amorphous In-Ga-Zn oxide (In:Ga:Zn = 2:1:3), Zn atom (bonded to 3 O and 1 H; to 4 O without the defect; 1.51 Å from the defect) at an O vacancy holding one H (charge -1; as H on metal; the missing O was bonded to 2 In and 2 Zn; nearest metals Zn at 1.5 Å, In at 1.7 Å, Zn at 2.1 Å, In at 2.5 Å and In at 3.5 Å) by HSE06 on r2SCAN geometries (remark: such values missed their lab check; a learned potential made the glass; it may ionize in a larger cell; metals trap two of the electrons, and in HSE06 such forms are almost never as stable as charge +1) → zinc-67 quadrupolar coupling C_Q 25.8 MHz
amorphous In-Ga-Zn-O (In:Ga:Zn = 1:3:6), Zn atom (bonded to 4 O; 3.95 Å from the defect) at interstitial H (charge -1; as a hydroxyl; nearest metals Zn at 2.6 Å, Zn at 2.6 Å, Zn at 2.6 Å, Ga at 2.6 Å and Zn at 2.8 Å) by HSE06 on r2SCAN geometries (remark: such values missed their lab check; a learned potential made the glass; it may ionize in a larger cell; metals trap two of the electrons, and in HSE06 such forms are almost never as stable as charge +1; includes a lasting rearrangement of the glass) → zinc-67 quadrupolar coupling C_Q -27.0 MHz
amorphous InZnO_x (In/Zn = 1/3), Zn atom (bonded to 4 O; 3.71 Å from the defect) at an O vacancy holding one H (charge +1; as H on metal; the missing O was bonded to 4 Zn; nearest metals Zn at 1.9 Å, Zn at 2.0 Å, Zn at 2.0 Å, Zn at 3.0 Å and Zn at 3.5 Å) by HSE06 on r2SCAN geometries (remark: such values missed their lab check; a learned potential made the glass) → zinc-67 quadrupolar coupling C_Q 22.7 MHz
amorphous GaZnO_x (Ga/Zn = 1/5), Zn atom (bonded to 3 O; to 4 O without the defect; 2.68 Å from the defect) at an O vacancy holding two H (charge +2; as one H on metal and a hydroxyl; the missing O was bonded to 4 Zn; nearest metals Zn at 1.9 Å, Zn at 2.0 Å, Zn at 2.4 Å, Zn at 2.7 Å and Zn at 3.5 Å) by r2SCAN (remark: such values missed their lab check; a learned potential made the glass) → zinc-67 quadrupolar coupling C_Q 49.8 MHz, asymmetry ηQ of the quadrupole coupling tensor 0.44
amorphous GaZnO_x (Ga/Zn = 2/1), Zn atom (bonded to 4 O; 3.27 Å from the defect) at an O vacancy (charge 0; the missing O was bonded to 3 Ga; nearest metals Ga at 1.4 Å, Ga at 2.2 Å, Ga at 2.8 Å, Zn at 3.3 Å and Ga at 3.3 Å) by r2SCAN (remark: such values missed their lab check; a learned potential made the glass) → zinc-67 quadrupolar coupling C_Q 25.9 MHz, asymmetry ηQ of the quadrupole coupling tensor 0.19
amorphous Ga-Zn oxide (Ga:Zn = 1:2), Zn atom (bonded to 4 O; 3.80 Å from the defect) at an O vacancy (charge 0; the missing O was bonded to 1 Ga and 2 Zn; nearest metals Zn at 1.3 Å, Ga at 1.6 Å, Zn at 1.7 Å, Zn at 3.4 Å and Ga at 3.5 Å) by r2SCAN (remark: such values missed their lab check; a learned potential made the glass) → zinc-67 quadrupolar coupling C_Q 23.7 MHz, asymmetry ηQ of the quadrupole coupling tensor 0.54
amorphous In-Ga-Zn-O (In:Ga:Zn = 2:1:1), Zn atom (bonded to 4 O; to 5 O without the defect; 2.57 Å from the defect) at an O vacancy with one H 3.1 Å away (charge -1; as H on metal; the missing O was bonded to 1 Ga and 2 Zn; the metals nearest to the vacant site are Zn at 1.6 Å, Ga at 1.6 Å, Zn at 2.2 Å, Zn at 2.6 Å and In at 3.3 Å) by r2SCAN (remark: such values missed their lab check; a learned potential made the glass; the structure isn't a minimum in HSE06; it may ionize in a larger cell; metals trap two of the electrons, and in HSE06 such forms are almost never as stable as charge +1) → zinc-67 quadrupolar coupling C_Q -20.4 MHz, asymmetry ηQ of the quadrupole coupling tensor 0.51
amorphous InZnO_x (In/Zn = 2/1), Zn atom (bonded to 5 O; 3.45 Å from the defect) at interstitial H (charge -1; as a hydroxyl; nearest metals In at 2.4 Å, In at 2.5 Å, In at 2.6 Å, Zn at 2.6 Å and In at 2.9 Å) by r2SCAN (remark: such values missed their lab check; a learned potential made the glass; the structure isn't a minimum in HSE06; it may ionize in a larger cell; metals trap two of the electrons, and in HSE06 such forms are almost never as stable as charge +1; includes a lasting rearrangement of the glass; the sign means little, as η is near 1) → zinc-67 quadrupolar coupling C_Q -9.4 MHz, asymmetry ηQ of the quadrupole coupling tensor 0.98
amorphous-phase InGaZnO4, Zn atom (bonded to 4 O; 2.47 Å from the defect) at interstitial H (charge -1; as H on metal; nearest metals Zn at 1.6 Å, In at 1.9 Å, Zn at 2.5 Å, Ga at 3.5 Å and Ga at 3.5 Å) by r2SCAN (remark: such values missed their lab check; a learned potential made the glass; usually not the lowest form at this charge) → zinc-67 quadrupolar coupling C_Q 21.7 MHz, asymmetry ηQ of the quadrupole coupling tensor 0.85
amorphous InZnO_x (In/Zn = 1/5), Zn atom (bonded to 4 O; 3.81 Å from the defect) at an O vacancy holding two H (charge +2; as one H on metal and a hydroxyl; the missing O was bonded to 2 In and 2 Zn; nearest metals Zn at 1.8 Å, In at 2.4 Å, In at 2.4 Å, Zn at 2.8 Å and Zn at 3.6 Å) by r2SCAN (remark: such values missed their lab check; a learned potential made the glass) → zinc-67 quadrupolar coupling C_Q 17.0 MHz, asymmetry ηQ of the quadrupole coupling tensor 0.14
amorphous In-Ga-Zn-O (In:Ga:Zn = 1:1:2), Zn atom (bonded to 4 O; 3.23 Å from the defect) at an O vacancy with one H 3.4 Å away (charge -1; as H on metal; the missing O was bonded to 1 Ga and 3 Zn; the metals nearest to the vacant site are Zn at 1.5 Å, Ga at 1.6 Å, Zn at 2.8 Å, Zn at 3.3 Å and Zn at 3.4 Å) by r2SCAN (remark: such values missed their lab check; a learned potential made the glass; metals trap two of the electrons, and in HSE06 such forms are almost never as stable as charge +1; the sign means little, as η is near 1) → zinc-67 quadrupolar coupling C_Q 18.0 MHz, asymmetry ηQ of the quadrupole coupling tensor 0.91
amorphous InZnO_x (In/Zn = 1/2), Zn atom (bonded to 3 O; 3.20 Å from the defect) at an O vacancy holding one H (charge -1; as H on metal; the missing O was bonded to 1 In and 3 Zn; nearest metals Zn at 1.9 Å, Zn at 2.1 Å, In at 2.3 Å, Zn at 2.4 Å and Zn at 2.8 Å) by r2SCAN (remark: such values missed their lab check; a learned potential made the glass; it may ionize in a larger cell; metals trap two of the electrons, and in HSE06 such forms are almost never as stable as charge +1) → zinc-67 quadrupolar coupling C_Q 51.8 MHz, asymmetry ηQ of the quadrupole coupling tensor 0.06
amorphous GaZnO_x (Ga/Zn = 1/1), Zn atom (bonded to 4 O at 1.91 to 2.04 Å), defect-free, quenched sample 8 by r2SCAN with semicore states (remark: such values missed their lab check; a learned potential made the glass) → zinc-67 quadrupolar coupling C_Q 22.0 MHz
amorphous In-Ga-Zn-O (In:Ga:Zn = 3:1:2), Zn atom (bonded to 5 O; 3.51 Å from the defect) at interstitial H (charge +1; as a hydroxyl; nearest metals In at 2.5 Å, Ga at 2.5 Å, In at 2.6 Å, In at 2.7 Å and Zn at 2.8 Å) by r2SCAN (remark: such values missed their lab check; a learned potential made the glass) → zinc-67 quadrupolar coupling C_Q -16.1 MHz, asymmetry ηQ of the quadrupole coupling tensor 0.87
amorphous In-Ga-Zn oxide (In:Ga:Zn = 1:1:4), Zn atom (bonded to 4 O at 1.91 to 2.02 Å), defect-free, quenched sample 6 by LAK on r2SCAN geometries (remark: such values missed their lab check; a learned potential made the glass; the sign means little, as η is near 1) → zinc-67 quadrupolar coupling C_Q -19.7 MHz
amorphous In-Ga-Zn-O (In:Ga:Zn = 2:3:1), Zn atom (bonded to 4 O at 1.89 to 2.14 Å), defect-free, quenched sample 8 by LAK on r2SCAN geometries (remark: such values missed their lab check; a learned potential made the glass) → zinc-67 quadrupolar coupling C_Q 26.8 MHz
amorphous In-Ga-Zn oxide (In:Ga:Zn = 2:1:2), Zn atom (neighbours O at 1.92, 1.97 and 2.14 Å; H at 1.61 Å; nearest metal Ga at 2.97 Å; 1.61 Å from the defect) at an O vacancy holding one H (charge -1; as H on metal; the missing O was bonded to 1 In, 1 Ga and 1 Zn; nearest metals Ga at 1.5 Å, Zn at 1.9 Å, In at 2.0 Å, Zn at 3.4 Å and Zn at 3.7 Å) by LAK on r2SCAN geometries (remark: such values missed their lab check; a learned potential made the glass; it may ionize in a larger cell; metals trap two of the electrons, and in HSE06 such forms are almost never as stable as charge +1) → zinc-67 quadrupolar coupling C_Q 28.8 MHz, asymmetry ηQ of the quadrupole coupling tensor 0.37
amorphous In-Zn oxide (In:Zn = 5:1), Zn atom (bonded to 4 O; 3.80 Å from the defect) at an O vacancy (charge +2; the missing O was bonded to 3 In; nearest metals In at 2.3 Å, In at 2.5 Å, In at 3.2 Å, In at 3.6 Å and In at 3.7 Å) by HSE06 on r2SCAN geometries (remark: such values missed their lab check; a learned potential made the glass; includes a lasting rearrangement of the glass) → zinc-67 quadrupolar coupling C_Q -26.8 MHz
amorphous InZnO_x (In/Zn = 1/1), Zn atom (bonded to 4 O; 2.60 Å from the defect) at an O vacancy with one H 4.2 Å away (charge +1; as H on metal; the missing O was bonded to 3 In and 1 Zn; the metals nearest to the vacant site are In at 2.0 Å, In at 2.3 Å, In at 2.5 Å, Zn at 2.6 Å and Zn at 2.6 Å) by r2SCAN (remark: such values missed their lab check; a learned potential made the glass; the sign means little, as η is near 1) → zinc-67 quadrupolar coupling C_Q -18.2 MHz, asymmetry ηQ of the quadrupole coupling tensor 0.97
amorphous In-Ga-Zn-O (In:Ga:Zn = 5:1:6), Zn atom (bonded to 4 O; 3.99 Å from the defect) at interstitial H (charge +1; as a hydroxyl; nearest metals Ga at 2.6 Å, In at 2.7 Å, In at 2.8 Å, In at 2.9 Å and Zn at 3.3 Å) by HSE06 on r2SCAN geometries (remark: such values missed their lab check; a learned potential made the glass) → zinc-67 quadrupolar coupling C_Q 28.0 MHz